the gas-phase ion-pair formation e⁻ + C2HF → C2H⁺ + F⁻ + e⁻, parent molecule: fluoroacetylene; CCSD(T)//ωB97X-D3(BJ) (remark: not checked against measurements); 0 K thermochemical threshold energy: 13.77 eV
gas-phase dissociative electron attachment e⁻ + Ir(allyl)(CO)3 → Ir(CO)3⁻ + allyl; PBE0-D3(BJ)//ωB97X-D3(BJ) (remark: not checked against measurements); 0 K thermochemical threshold energy: 0.20 eV